Computed values

r2SCAN meta-GGA gives Cs3PuO4(OH)2·3H2O [C2/c] an E_form of -1.6 eV per atom. r2SCAN meta-GGA predicts that MoNi2Rh [I-4m2] has a mean atomic volume of 12 Å^3/atom. HSE06 hybrid DFT predicts that MnLi₂Cl₆ [P2₁/c] has a calculated energy band gap of 2.1 eV. r2SCAN meta-GGA predicts that EuAsO₂Br [P2₁/m] has a mean atomic volume of 21 Å^3/atom.